Calculated properties

monoclinic LiSrBO3 in P2_1/c by r2SCAN meta-GGA → first moment of the normalized lithium partial phonon density of states 414 cm^-1, first moment of the normalized strontium partial phonon density of states 143 cm^-1, first moment of the normalized boron partial phonon density of states 901 cm^-1, first moment of the normalized oxygen partial phonon density of states 459 cm^-1
monoclinic Ba2TiOF6 in Cc by r2SCAN meta-GGA (remark: signs depend on the cell's orientation) → electronic term of the EO tensor element r33 2.47 pm/V, electronic term of the EO tensor element r11 -1.36 pm/V, electronic term of the EO tensor element r31 -1.12 pm/V, electronic term of the EO tensor element r51 0.87 pm/V, electronic term of the EO tensor element r53 -1.03 pm/V, electronic term of the EO tensor element r13 0.94 pm/V
tetragonal Ba2CrSnO6 in I4/mmm by r²SCAN+U and PBEsol+U → wavenumber of the most intense infrared band 227 cm^-1, intensity of the strongest IR band 5954 km/mol, total IR intensity 13083 km/mol, frequency of the highest polar LO mode 657 cm^-1
orthorhombic Rb2MoO3(SeO3) in Pnma by r2SCAN meta-GGA → first moment of the normalized rubidium partial phonon density of states 80 cm^-1, first moment of the normalized molybdenum partial phonon density of states 278 cm^-1, first moment of the normalized selenium partial phonon density of states 241 cm^-1, first moment of the normalized oxygen partial phonon density of states 422 cm^-1